Calculated properties

Task: estimate the HSE06 on r²SCAN geometries result for a Zn atom (neighbours O at 1.88 and 1.98 Å; H at 1.60 Å; nearest metal In at 2.74 Å; 1.6 Å from the defect) at an O vacancy holding one H (charge 0; as H on metal; the missing O was bonded to 2 In, 1 Ga and 1 Zn; nearest metals Zn at 1.6 Å, In at 2.1 Å, In at 2.7 Å, Ga at 3.2 Å and Zn at 3.5 Å) in low-density a-InGaZnO4 (ρ = 5.53 g/cm³) (remark: not checked against measurements; a learned potential made the glass; the isotropic part lacks core polarization; this form is never the stable one in HSE06).
Answer: Fermi contact term a_iso for ⁶⁷Zn -52.3 MHz, principal value of A(⁶⁷Zn) with the smallest magnitude -40.1 MHz, ⁶⁷Zn HFC tensor principal value of intermediate magnitude -52.5 MHz and largest-magnitude principal value of the ⁶⁷Zn hyperfine tensor -64.2 MHz

Q: What does r²SCAN give for a Zn atom (neighbours O at 1.87, 2.00, 2.12, 2.18 and 2.33 Å; nearest metal Zn at 2.88 Å; 2.84 Å from the defect) at interstitial H (charge 0; as H on metal; nearest metals Zn at 1.7 Å, Zn at 1.7 Å, Ga at 2.8 Å, Zn at 2.8 Å and Zn at 3.1 Å) in amorphous In-Ga-Zn oxide (In:Ga:Zn = 1:3:6) (remark: a learned potential made the glass; the structure isn't a minimum in HSE06; the isotropic part lacks core polarization; this form is never the stable one in HSE06)?
A: The Fermi contact term a_iso for ⁶⁷Zn is -5.6 MHz, the principal value of A(⁶⁷Zn) with the smallest magnitude is -4.9 MHz, the ⁶⁷Zn HFC tensor principal value of intermediate magnitude is -5.7 MHz and the largest-magnitude principal value of the ⁶⁷Zn hyperfine tensor is -6.2 MHz.